* palladium tetrachloride (PdCl4) in I41md: rev-vdW-DF2 near-Fermi-level density of states (DOS, window half-width ≈ 0.2 eV) 0.983 states/eV per atom
* La2PdZnAs2O2 in P-4m2, [100] axis strained uniaxially by -0.8%: LDA near-Fermi-level density of states (DOS, window half-width ≈ 0.2 eV) 0.460 states/eV per atom
* LuLaC2 in R-3m: vdW-DF-C09 near-Fermi-level density of states (DOS, window half-width ≈ 0.2 eV) 1.217 states/eV per atom
* TaTiFe4 in F-43m, on the lattice of HfTiFe4: r2SCAN (remark: doubtful) near-Fermi-level density of states (DOS, window half-width ≈ 0.2 eV) 0.698 states/eV per atom, spin polarization near the Fermi level -11.61 %, maximum spin magnetic moment on a single atom 2.514 μ_B
* τ-manganese aluminum: HSE03 near-Fermi-level density of states (DOS, window half-width ≈ 0.2 eV) 0.400 states/eV per atom, spin polarization near the Fermi level -48.27 %, maximum spin magnetic moment on a single atom 3.926 μ_B; vs experiment: MnAl (τ, P4/mmm): ordered moment = 1.94 μB (for Mn)
* LuGeS in P4/nmm: LDA (VWN) near-Fermi-level density of states (DOS, window half-width ≈ 0.2 eV) 0.305 states/eV per atom
* Zn3Mg in P63/mmc, on the lattice of Zn3Al: r2SCAN near-Fermi-level density of states (DOS, window half-width ≈ 0.2 eV) 0.285 states/eV per atom
* Ta3NbCr2 in P4/mmm, on the lattice of Ta3NbMo2: HISS near-Fermi-level density of states (DOS, window half-width ≈ 0.2 eV) 0.840 states/eV per atom
* Ba2CuSe3 in Immm: mBEEF near-Fermi-level density of states (DOS, window half-width ≈ 0.2 eV) 0.121 states/eV per atom
* TiTaGaC in P-3m1: GAM near-Fermi-level density of states (DOS, window half-width ≈ 0.2 eV) 0.273 states/eV per atom
* Nb3Sb in Pm-3n: vdW-DF3-opt2 near-Fermi-level density of states (DOS, window half-width ≈ 0.2 eV) 0.599 states/eV per atom
* CuTaAl6 in P4/mmm, same cell size and shape as TiTaAl6: MS2 near-Fermi-level density of states (DOS, window half-width ≈ 0.2 eV) 0.508 states/eV per atom
* NbRu2Cu in P4/mmm: r2SCAN near-Fermi-level density of states (DOS, window half-width ≈ 0.2 eV) 0.931 states/eV per atom, mean carrier speed at the Fermi energy 3.390 10⁵ m/s, direction-averaged Drude plasma frequency 5.575 eV, intraband plasma frequency ωp (E ∥ ab) 5.933 eV, Drude plasma energy ħω_p along the c axis 4.780 eV, ρ0λ averaged over transport directions 7.755 10⁻¹⁶ Ω m²
* Sc4SbS4 in I4/m, on the lattice of Sc4AsS4: PBEsol (remark: doubtful: the average over energy may be far from the value at the Fermi level itself, and can even change the other way) near-Fermi-level density of states (DOS, window half-width ≈ 0.2 eV) 0.287 states/eV per atom
* Ta3Al5 in Pmmm: HSE06 near-Fermi-level density of states (DOS, window half-width ≈ 0.2 eV) 0.395 states/eV per atom
* rock-salt indium(III) arsenide, ε_biax = +2% in the (001) plane: LDA near-Fermi-level density of states (DOS, window half-width ≈ 0.2 eV) 0.612 states/eV per atom, mean carrier speed at the Fermi energy 8.164 10⁵ m/s
* AgCu2AsSe4 in I-42m: LDA near-Fermi-level density of states (DOS, window half-width ≈ 0.2 eV) 0.169 states/eV per atom
* D022 VNi3 in I4/mmm: r2SCAN+SOC near-Fermi-level density of states (DOS, window half-width ≈ 0.2 eV) 0.610 states/eV per atom
* Zr6GaSi in Pm-3: LDA near-Fermi-level density of states (DOS, window half-width ≈ 0.2 eV) 1.242 states/eV per atom
* Au2PtZn4 in R-3m: r2SCAN+SOC near-Fermi-level density of states (DOS, window half-width ≈ 0.2 eV) 0.212 states/eV per atom
* AgCu2Al in I4/mmm: r2SCAN near-Fermi-level density of states (DOS, window half-width ≈ 0.2 eV) 0.292 states/eV per atom, mean carrier speed at the Fermi energy 11.10 10⁵ m/s, direction-averaged Drude plasma frequency 8.921 eV, intraband plasma frequency ωp (E ∥ ab) 8.990 eV, Drude plasma energy ħω_p along the c axis 8.780 eV, ρ0λ averaged over transport directions 7.471 10⁻¹⁶ Ω m²
* TiNbW2N4 in Pmm2: PBEsol near-Fermi-level density of states (DOS, window half-width ≈ 0.2 eV) 0.308 states/eV per atom, arithmetic mean of the Voigt and Reuss shear moduli 219.7 GPa, VRH-averaged elastic modulus E 546.8 GPa, Poisson's ratio νH in the Hill approximation 0.244, polycrystalline longitudinal elastic wave velocity vl 7.462 km s⁻¹, polycrystalline transverse sound velocity 4.340 km s⁻¹
* SrNiRuGe2 in I-4m2, ε_biax = -1.5% in the (001) plane: rMS-RPBEl near-Fermi-level density of states (DOS, window half-width ≈ 0.2 eV) 0.312 states/eV per atom, E_strained − E_unstrained 4.665 meV atom⁻¹, mean biaxial stress (tension positive) -2.722 GPa
* V6SnSb in Pm-3: SOGGA11 near-Fermi-level density of states (DOS, window half-width ≈ 0.2 eV) 1.217 states/eV per atom